Computed values

* strontium gallium tantalate (Sr2GaTaO6) (C2/m), at a temperature of 600 K: r²SCAN median MFP of heat-carrying phonons 1.3 nm, median speed of heat-carrying phonons 2.8 km s⁻¹, median relaxation time τ of the heat carriers 0.59 ps